Computed values

Within DFT-PBEsol, Re diffusion within the Σ5 symmetric tilt grain boundary with (210) boundary plane and [001] tilt axis in fcc Rh (remark: the same calculation in r2SCAN missed its lab check) is found to have an E(substitutional Re) − E(most stable Re state there) of 0.00 eV, an energy of substitutional Re paired with an Rh-site vacancy, relative to the lowest-energy Re state there of 1.17 eV and a relative energy of the Re interstitial or interstitialcy, referenced to the most stable Re state there of 1.27 eV.